DFT results

Compound  Space group  Theory  Formation energy [eV/atom]
orthorhombic LaRbOSe  Pmm2  DFT-PBE  -2.0